DFT results

- Na<sub>2</sub>CdCl<sub>4</sub> (010) surface (space group No. 55), 11.8 Å thick layer: DFT-PBEsol ionization potential (IP) 7.03 eV